a-(SiO2)0.802(B2O3)0.102(Li2O)0.096
functional: r2SCAN
remark: a learned potential made the glass
static dielectric constant: 4.50

amorphous Hf62Nb20Al18 oxide
functional: r2SCAN+rVV10
remark: a learned potential made the glass
density: 7.659 g/cm³
Young's modulus: 137 GPa
mean coordination of the cations: 6.13
mean bond length: 2.048 Å
formation energy: -3.45 eV/atom

a-Si0.7Mg0.3O1.258N0.295
functional: r2SCAN+rVV10
remark: a learned potential made the glass
density: 2.694 g/cm³
Young's modulus: 102 GPa
mean coordination of the cations: 4.17
mean bond length: 1.782 Å
formation energy: -2.56 eV/atom

a-(Ta2O5)0.75(Ga2O3)0.19(Al2O3)0.06
functional: r2SCAN with HSE06's shift
remark: a learned potential made the glass
calculated Tauc gap: 4.72 eV
refractive index at 633 nm: 1.988

a-(SiO2)0.95(GeO2)0.05
functional: r2SCAN with HSE06's shift
remark: a learned potential made the glass
calculated Tauc gap: 7.33 eV
refractive index at 633 nm: 1.448

a-(Ta2O5)0.93(Lu2O3)0.07
functional: r2SCAN
remark: a learned potential made the glass
static dielectric constant: 18.5

a-(HfO2)0.605(SiO2)0.314(Sc2O3)0.081
functional: r2SCAN
remark: a learned potential made the glass
static dielectric constant: 13.2

a-Fe45Co14B31C10
functional: r2SCAN
remark: a learned potential made the glass
density: 7.028 g/cm³
mean coordination: 11.1
mean bond length: 2.314 Å
formation energy: 0.0847 eV/atom

a-(ZrO2)0.421(HfO2)0.409(La2O3)0.17
functional: r2SCAN
remark: a learned potential made the glass
static dielectric constant: 22.6

amorphous Ta62Al38 oxide
functional: r2SCAN+rVV10
remark: a learned potential made the glass
density: 6.401 g/cm³
Young's modulus: 105 GPa
mean coordination of the cations: 5.22
mean bond length: 1.906 Å
formation energy: -3.08 eV/atom

amorphous Al37Zr35La28 oxide
functional: r2SCAN+rVV10
remark: a learned potential made the glass
density: 5.075 g/cm³
Young's modulus: 118 GPa
mean coordination of the cations: 5.95
mean bond length: 2.170 Å
formation energy: -3.55 eV/atom

a-(HfO2)0.895(Al2O3)0.105
functional: r2SCAN
remark: a learned potential made the glass
static dielectric constant: 17.7